First-principles data

| Formula | Space group | Case | Theory | Remark | Result |
|---|---|---|---|---|---|
| hexagonal NaSnAs | #186 | - | PBEsol+D3 | - | formation energy from the elements -0.31 eV atom⁻¹ |
| RbZnSb | P-6m2 | on the lattice of KZnSb | GW (G0W0@HSE06) | - | calculated band gap 1.52 eV |
| monoclinic Cs2RbGaF6 | #12 | - | DFT-PBEsol | - | formation energy from the elements -2.83 eV atom⁻¹ |
| triclinic Ag2Zn2AlGaSe6 | #1 | - | BEEF-vdW | doubtful: the gap is so narrow that the bands may be inverted | harmonic mean of the directional hole effective masses 0.945 m_e |
| orthorhombic Rb2Na2MgZn3P4 | #42 | - | TASK | - | calculated band gap 1.97 eV |
| tetragonal Hf2SiP3 | #115 | - | DFT-PBEsol | - | cell length a 3.472 Å; lattice parameter c 7.941 Å; density 8.292 g cm⁻³; mean nearest-neighbour (NN) spacing 2.578 Å |
| tetragonal CuAl2AsSe2 | #119 | - | DFT-PBEsol | - | harmonic mean of the directional hole effective masses 0.306 m_e; Hill-averaged shear modulus GH 31.42 GPa; isotropic Young's modulus in the Voigt–Reuss–Hill (VRH) scheme 82.38 GPa; elastic stiffness c11 125.5 GPa; elastic stiffness c12 35.69 GPa |
| rhombohedral La2Pd3Ge | #166 | - | DFT-PBEsol | - | electronic density of states near the Fermi level (within about 0.2 eV) 0.669 states/eV per atom; Hill-averaged shear modulus GH 33.64 GPa; isotropic Young's modulus in the Voigt–Reuss–Hill (VRH) scheme 92.04 GPa; elastic stiffness c11 183.4 GPa; elastic stiffness c12 74.04 GPa; elastic stiffness c13 89.37 GPa |
| tetragonal Mg2Y | #139 | - | DFT (r2SCAN) | - | phonon-induced electrical resistivity parallel to the basal plane at room temperature 15.20 μΩ·cm; c-axis ρe-ph at room temperature 22.36 μΩ·cm; λ 0.340; conduction-electron mean free path at room temperature 8.550 nm |
| trigonal MgZn3Se4 | #156 | - | DFT-PBEsol | - | Debye characteristic temperature from elastic data 258.1 K |
| monoclinic BaSrCdB2O6 | #8 | - | DFT-PBEsol | - | ε∞ (isotropic average) 3.575; directionally averaged long-wavelength refractive index 1.891 |
| hexagonal HfWSe2Te2 | #187 | - | BEEF-vdW | - | formation energy from the elements -0.43 eV atom⁻¹ |
| cubic ScZrRuPt | #216 | biaxially strained by +2% in the (001) plane, cell otherwise fixed | SOGGA | without LO-TO splitting | maximum zone-center phonon frequency (no LO-TO splitting) 245 cm⁻¹ |
| monoclinic Ca2O5I | #5 | - | SevenNet-0 (machine-learned potential) | without LO-TO splitting | maximum zone-center phonon frequency (no LO-TO splitting) 630 cm⁻¹ |
| orthorhombic Cd2HgZnSe3S | #25 | - | M06-SX | - | calculated band gap 1.29 eV |
| In2CuAu | Amm2 | - | HISS | doubtful: it relaxed to a cell whose proportions differ from the given one's by over 8% | electronic density of states near the Fermi level (within about 0.2 eV) 0.297 states/eV per atom; Fermi velocity averaged over the Fermi surface 10.77 10⁵ m/s |